First-principles data

| formula | space group | functional | result |
|---|---|---|---|
| Gd$_4$MgRh | No. 216 | r2SCAN | main component V$_{zz}$ of the EFG tensor at Mg 0.40 ×10²¹ V/m²; asymmetry parameter of the electric field gradient at Mg 0.09; magnitude of e²qQ/h at the Mg site 1.92 MHz; highest nuclear quadrupole resonance frequency of magnesium 0.575 MHz; main component V$_{zz}$ of the EFG tensor at Rh 10.4 ×10²¹ V/m²; asymmetry parameter of the electric field gradient at Rh 0.07 |
| Na$_3$Cr$_2$H$_9$ | No. 164 | r2SCAN | main component V$_{zz}$ of the EFG tensor at Cr -0.34 ×10²¹ V/m²; asymmetry parameter of the electric field gradient at Cr 0.00; magnitude of e²qQ/h at the Cr site 1.24 MHz; highest nuclear quadrupole resonance frequency of chromium 0.621 MHz |
| Rb5I4Cl | Immm | r2SCAN+rVV10 | main component V$_{zz}$ of the EFG tensor at Cl -1.01 ×10²¹ V/m²; asymmetry parameter of the electric field gradient at Cl 0.29; magnitude of e²qQ/h at the Cl site 2.00 MHz; highest nuclear quadrupole resonance frequency of chlorine 1.01 MHz |
| TiV$_3$Ru$_4$ | No. 47 | r2SCAN | main component V$_{zz}$ of the EFG tensor at Ti -0.23 ×10²¹ V/m²; asymmetry parameter of the electric field gradient at Ti 0.31; magnitude of e²qQ/h at the Ti site 1.38 MHz; highest nuclear quadrupole resonance frequency of titanium 0.293 MHz |
| TaNb$_2$In | No. 123 | r2SCAN | main component V$_{zz}$ of the EFG tensor at Ta 19.6 ×10²¹ V/m²; asymmetry parameter of the electric field gradient at Ta 0.00; magnitude of e²qQ/h at the Ta site 1501 MHz; highest nuclear quadrupole resonance frequency of tantalum 322 MHz; main component V$_{zz}$ of the EFG tensor at Nb -1.49 ×10²¹ V/m²; asymmetry parameter of the electric field gradient at Nb 0.00 |
| Nb$_4$InC$_2$P | No. 187 | r2SCAN | main component V$_{zz}$ of the EFG tensor at In -21.9 ×10²¹ V/m²; asymmetry parameter of the electric field gradient at In 0.00; magnitude of e²qQ/h at the In site 409 MHz; highest nuclear quadrupole resonance frequency of indium 68.2 MHz; main component V$_{zz}$ of the EFG tensor at C 0.25 ×10²¹ V/m²; asymmetry parameter of the electric field gradient at C 0.00 |
| Ti$_5$Si | No. 189 | r2SCAN | main component V$_{zz}$ of the EFG tensor at Si -2.39 ×10²¹ V/m²; asymmetry parameter of the electric field gradient at Si 0.00 |
| SnO(SeO$_3$) | No. 46 | r2SCAN | main component V$_{zz}$ of the EFG tensor at Sn -5.67 ×10²¹ V/m²; asymmetry parameter of the electric field gradient at Sn 0.76; main component V$_{zz}$ of the EFG tensor at Se -35.6 ×10²¹ V/m²; asymmetry parameter of the electric field gradient at Se 0.18 |
| La$_2$AuGa$_{10}$ | No. 139 | r2SCAN | main component V$_{zz}$ of the EFG tensor at La 2.62 ×10²¹ V/m²; asymmetry parameter of the electric field gradient at La 0.00; magnitude of e²qQ/h at the La site 13.0 MHz; highest nuclear quadrupole resonance frequency of lanthanum 2.79 MHz |
| BaPt$_4$As$_6$ | No. 15 | r2SCAN | main component V$_{zz}$ of the EFG tensor at Ba -4.82 ×10²¹ V/m²; asymmetry parameter of the electric field gradient at Ba 0.39; magnitude of e²qQ/h at the Ba site 27.5 MHz; highest nuclear quadrupole resonance frequency of barium 14.1 MHz |
| Sr$_2$ZrPt$_7$Ge$_3$ | No. 119 | r2SCAN | main component V$_{zz}$ of the EFG tensor at Sr -3.43 ×10²¹ V/m²; asymmetry parameter of the electric field gradient at Sr 0.00; magnitude of e²qQ/h at the Sr site 25.3 MHz; highest nuclear quadrupole resonance frequency of strontium 4.21 MHz; main component V$_{zz}$ of the EFG tensor at Zr -0.77 ×10²¹ V/m²; asymmetry parameter of the electric field gradient at Zr 0.00 |
| GaTaO$_4$ | No. 65 | r2SCAN | main component V$_{zz}$ of the EFG tensor at Ga 5.52 ×10²¹ V/m²; asymmetry parameter of the electric field gradient at Ga 0.71; magnitude of e²qQ/h at the Ga site 22.8 MHz; highest nuclear quadrupole resonance frequency of gallium 12.3 MHz; main component V$_{zz}$ of the EFG tensor at Ta 18.8 ×10²¹ V/m²; asymmetry parameter of the electric field gradient at Ta 0.82 |
| Zr2Ag | P4/nmm | r2SCAN | main component V$_{zz}$ of the EFG tensor at Ag -4.36 ×10²¹ V/m²; asymmetry parameter of the electric field gradient at Ag 0.00 |
| Fe2Ge3O8 | C2/m | r2SCAN+U | main component V$_{zz}$ of the EFG tensor at Fe 17.9 ×10²¹ V/m²; asymmetry parameter of the electric field gradient at Fe 0.20 |
| LiAcUO5 | C2/c | r2SCAN | main component V$_{zz}$ of the EFG tensor at Li 0.09 ×10²¹ V/m²; asymmetry parameter of the electric field gradient at Li 0.39; magnitude of e²qQ/h at the Li site 0.087 MHz; highest nuclear quadrupole resonance frequency of lithium 0.045 MHz; main component V$_{zz}$ of the EFG tensor at Ac 65.2 ×10²¹ V/m²; asymmetry parameter of the electric field gradient at Ac 0.02 |
| La$_3$RhPd$_2$In$_3$ | No. 189 | r2SCAN | main component V$_{zz}$ of the EFG tensor at La 5.95 ×10²¹ V/m²; asymmetry parameter of the electric field gradient at La 0.17; magnitude of e²qQ/h at the La site 29.7 MHz; highest nuclear quadrupole resonance frequency of lanthanum 6.34 MHz; main component V$_{zz}$ of the EFG tensor at Rh 1.84 ×10²¹ V/m²; asymmetry parameter of the electric field gradient at Rh 0.00 |